Task: estimate the DFT (r2SCAN) result for Al4Zn3 (P6/mmm).
Answer: Zn 3d orbital occupancy per atom 9.9, Zn 3d-band center vs. EF (occupied states) -8.34 eV, Al 3p orbital occupancy per atom 2.4 and Al 3p-band center vs. EF (occupied states) -4.54 eV

Q: What does DFT (r2SCAN) give for Sn4Ag4Ca3 (Immm)?
A: The width of the energy range where the principal components of Re ε differ in sign is 0.31 eV and the mean imaginary part of the interband dielectric function from 800 to 2500 nm is 16.

Task: estimate the DFT (r2SCAN) result for MgRhAl4 (Pmma).
Answer: average QTAIM charge of Mg 1.55 e, average QTAIM charge of Rh -4.82 e and average QTAIM charge of Al 0.82 e

Q: What does hybrid DFT (HSE06) give for In2TlNaBr8 (R32)?
A: The calculated Eg (direct) is 4.13 eV, the calculated fundamental gap including spin–orbit effects is 3.94 eV and the calculated spin-orbit-corrected direct band-gap energy is 3.98 eV.

Q: What does r2SCAN+rVV10 give for C8H20Cl4CuN2O4 (P21/c)?
A: The C 2p orbital occupancy per atom is 2.7, the barycentre of the filled part of the C 2p band referenced to the valence band edge Ev is -5.90 eV, the O 2p orbital occupancy per atom is 4.6, the barycentre of the filled part of the O 2p band referenced to the valence band edge Ev is -5.24 eV, the Cl 3p orbital occupancy per atom is 5.6 and the barycentre of the filled part of the Cl 3p band referenced to the valence band edge Ev is -2.09 eV.

Task: estimate the DFT (r2SCAN) result for Ir2MnHf3 (P4/mmm).
Answer: 5d-projected local density of states at the Fermi level per eV per hafnium atom 0.29, 3d-projected local density of states at the Fermi level per eV per manganese atom 0.17 and 5d-projected local density of states at the Fermi level per eV per iridium atom 0.45

Task: estimate the DFT (r2SCAN) result for filled skutterudite Ru4PrSb12.
Answer: volume per atom 24 Å^3/atom

Q: What does r2SCAN+rVV10 give for C15H11ClO2 (P21)?
A: The calculated Eg (direct) is 4.11 eV.